Computed values

SrSnSeS in Cm | MN15 (remark: doubtful: it includes the strain energy of another functional's geometry) | energy of mixing from SrSnS2 and SrSnSe2 in the Cm structure: 8.006 meV/atom